{"formula": "Cs2NaNiO4", "sg": "P21/m", "xc": "r2SCAN+rVV10", "D_calc [g/cm³]": 4.57, "ΔE vs. competing phases [meV atom⁻¹]": 76, "E_coh per atom [eV atom⁻¹]": 3.64}
{"formula": "Ce2UO6", "sg": "P-3m1", "xc": "DFT (r2SCAN)", "D_calc [g/cm³]": 8.35, "ΔE vs. competing phases [meV atom⁻¹]": -9, "E_coh per atom [eV atom⁻¹]": 7.14, "electronic DOS g(EF) [per eV per atom]": 0.66}
{"formula": "lithium cyanide (LiCN)", "sg": "P6₃mc, No. 186", "measured": "LiCN (orthorhombic, Pnma): density 1.0755 g/cm³", "xc": "DFT (r2SCAN)", "D_calc [g/cm³]": 1.28, "ΔE vs. competing phases [meV atom⁻¹]": 322, "E_coh per atom [eV atom⁻¹]": 4.98}
{"formula": "ordered CuSe₀.₅S₁.₅", "sg": "R3̄, No. 148", "xc": "DFT (PBE)", "D_calc [g/cm³]": 4.83, "ΔE vs. competing phases [meV atom⁻¹]": 57, "E_coh per atom [eV atom⁻¹]": 3.22, "electronic DOS g(EF) [per eV per atom]": 0.53}
{"formula": "Hf2PbC", "sg": "P63/mmc", "xc": "DFT (r2SCAN)", "D_calc [g/cm³]": 13.32, "E_coh per atom [eV atom⁻¹]": 6.51, "electronic DOS g(EF) [per eV per atom]": 0.36}
{"formula": "AlB₂Co₂", "sg": "Cmmm, No. 65", "xc": "DFT (r2SCAN)", "D_calc [g/cm³]": 6.26, "ΔE vs. competing phases [meV atom⁻¹]": 69, "E_coh per atom [eV atom⁻¹]": 5.35, "electronic DOS g(EF) [per eV per atom]": 0.31}
{"formula": "B₄MoU", "sg": "Cmmm, No. 65", "xc": "DFT (PBE)", "D_calc [g/cm³]": 10.00, "E_coh per atom [eV atom⁻¹]": 6.80, "electronic DOS g(EF) [per eV per atom]": 0.83}
{"formula": "RbAuBi", "sg": "Imma", "xc": "r2SCAN+rVV10", "D_calc [g/cm³]": 7.89, "ΔE vs. competing phases [meV atom⁻¹]": 25, "E_coh per atom [eV atom⁻¹]": 2.74, "electronic DOS g(EF) [per eV per atom]": 0.05}
{"formula": "B₃OsRe₆", "sg": "P6₃mc, No. 186", "xc": "DFT (r2SCAN)", "D_calc [g/cm³]": 18.75, "ΔE vs. competing phases [meV atom⁻¹]": 46, "E_coh per atom [eV atom⁻¹]": 7.40, "electronic DOS g(EF) [per eV per atom]": 0.39}
{"formula": "CrFeO₆Pr₂", "sg": "P2₁/c, No. 14", "xc": "DFT (r2SCAN)", "D_calc [g/cm³]": 6.82, "ΔE vs. competing phases [meV atom⁻¹]": 8}
{"formula": "LuO₄Sb", "sg": "Cmc2₁, No. 36", "xc": "DFT (r2SCAN)", "D_calc [g/cm³]": 7.91, "ΔE vs. competing phases [meV atom⁻¹]": 124, "E_coh per atom [eV atom⁻¹]": 5.52}
{"formula": "Cr₂H₁₃Li₅", "sg": "C2/m, No. 12", "xc": "DFT (PBEsol)", "D_calc [g/cm³]": 1.70}